Task: estimate the HSE06+D3(BJ) result for trigonal Ca2SCl2 (P-3m1, No. 164) (remark: without LO-TO splitting).
Answer: highest Γ-point phonon frequency 301 cm^-1